At the r²SCAN level, the (11-20) hexagonal Y2AsSb surface (space group P6_3/mmc, no. 194) (4.2 Å thin film) shows a surface energy γ of 0.9 J m-2.

According to GGA-PBEsol, the (101) tetragonal RuAl2 surface (space group I4/mmm, no. 139) (11.7 Å thin film) has a surface energy γ of 2.5 J m-2.

According to SevenNet-l3i5 (machine-learned potential), the (11-20) rhombohedral MgLuAlO4 surface (space group R3m, no. 160) (6.7 Å thin film) has a surface energy γ of 1.1 J m-2.

According to HSE, the (100) tetragonal ScRh2Si2 surface (space group I4/mmm, no. 139) (7.9 Å thin film) (remark: doubtful: it includes the strain energy of another functional's geometry) has a surface energy γ of 2.1 J m-2.

According to GGA-PBEsol, the (100) surface of BaAu2AgGa (space group I-4m2) (4.4 Å film) has a surface energy γ of 0.8 J m-2.

According to PET-OMat-S (machine-learned potential), the (001) monoclinic CrRu2 surface (space group C2/m, no. 12) (6.0 Å thin film) has a surface energy γ of 2.9 J m-2.

At the r²SCAN level, the (001) β-CsBiS2 surface (3.6 Å thin film) shows a surface energy γ of 0.3 J m-2.

At the GGA-PBEsol level, the (110) surface of Ti3GaC (space group C2/m) (5.9 Å film) shows a surface energy γ of 2.6 J m-2.